Computed values

Compound, Symmetry, Theory, Result
K3Y2HfS6, C2/m, r2SCAN, states at Fermi level with spin-orbit coupling 0.34 per eV per atom; cohesive energy with spin-orbit coupling 4.86 eV/atom
YMgSn, P-62m, r2SCAN, states at Fermi level with spin-orbit coupling 0.46 per eV per atom
CoPt, I41/amd, r2SCAN, states at Fermi level with spin-orbit coupling 0.69 per eV per atom; cohesive energy with spin-orbit coupling 4.97 eV/atom
Ca3Rh4Sn2, "C2/m, No. 12", r2SCAN, states at Fermi level with spin-orbit coupling 0.62 per eV per atom
Mg6IrPt2, "P-3m1, No. 164", r2SCAN, states at Fermi level with spin-orbit coupling 0.34 per eV per atom; cohesive energy with spin-orbit coupling 3.50 eV/atom
Sr2IrCuAl4, Amm2, r2SCAN, states at Fermi level with spin-orbit coupling 0.45 per eV per atom
Au3Bi2Sb2, "C2/m, No. 12", r2SCAN+rVV10, states at Fermi level with spin-orbit coupling 0.37 per eV per atom
Pd4SnSi3, "Pm, No. 6", r2SCAN, states at Fermi level with spin-orbit coupling 0.26 per eV per atom
Hf6CrIn2, "P-62m, No. 189", r2SCAN, states at Fermi level with spin-orbit coupling 0.82 per eV per atom
ScIrGa, P-62m, r2SCAN, states at Fermi level with spin-orbit coupling 0.60 per eV per atom
Pd5Au5Al2, "C2/m, No. 12", r2SCAN, states at Fermi level with spin-orbit coupling 0.34 per eV per atom
Sc2AuSn, "I4/mmm, No. 139", r2SCAN, states at Fermi level with spin-orbit coupling 0.63 per eV per atom
Mg4Pt7Ga6, "Im-3m, No. 229", r2SCAN, states at Fermi level with spin-orbit coupling 0.34 per eV per atom
BaCuSb, "P-6m2, No. 187", r2SCAN+rVV10, states at Fermi level with spin-orbit coupling 0.09 per eV per atom
Ba2ZnIn3Sn4, P-4m2, r2SCAN, states at Fermi level with spin-orbit coupling 0.27 per eV per atom
Ca2Ir2Ge2C, "C2/m, No. 12", r2SCAN, states at Fermi level with spin-orbit coupling 0.44 per eV per atom
Y3Mg3RhCuAu, "P-6, No. 174", r2SCAN, states at Fermi level with spin-orbit coupling 0.83 per eV per atom
Hf2Al6Ge, "C2/m, No. 12", r2SCAN, states at Fermi level with spin-orbit coupling 0.43 per eV per atom
La11Au4Al9, Cmmm, r2SCAN, states at Fermi level with spin-orbit coupling 0.56 per eV per atom
TaSi, "Immm, No. 71", r2SCAN, states at Fermi level with spin-orbit coupling 0.13 per eV per atom; cohesive energy with spin-orbit coupling 6.58 eV/atom
Sc6BiAs2Te3, "C2/m, No. 12", r2SCAN, states at Fermi level with spin-orbit coupling 0.39 per eV per atom
Hf4TaZn3, "P4/mmm, No. 123", r2SCAN, states at Fermi level with spin-orbit coupling 0.63 per eV per atom; cohesive energy with spin-orbit coupling 4.66 eV/atom
Bi3Sb, "R3m, No. 160", r2SCAN+rVV10, states at Fermi level with spin-orbit coupling 0.06 per eV per atom
Ni12Sn3Te, "P4/mmm, No. 123", r2SCAN, states at Fermi level with spin-orbit coupling 0.48 per eV per atom
PdPt2Cu, "R-3m, No. 166", r2SCAN, states at Fermi level with spin-orbit coupling 1.07 per eV per atom
CaPdAu, "Imma, No. 74", r2SCAN, states at Fermi level with spin-orbit coupling 0.28 per eV per atom
TiZnSn, "Amm2, No. 38", r2SCAN, states at Fermi level with spin-orbit coupling 0.44 per eV per atom
V6AuSi, "Pm-3, No. 200", r2SCAN, states at Fermi level with spin-orbit coupling 0.86 per eV per atom
orthorhombic tungsten telluride, -, r2SCAN+rVV10, states at Fermi level with spin-orbit coupling 0.12 per eV per atom
Ba2Pt3CuSb4, "P-4m2, No. 115", r2SCAN, states at Fermi level with spin-orbit coupling 0.47 per eV per atom
Mg3AuZn2, "Cmmm, No. 65", r2SCAN, states at Fermi level with spin-orbit coupling 0.29 per eV per atom
Mg8IrAg2, Immm, r2SCAN, states at Fermi level with spin-orbit coupling 0.31 per eV per atom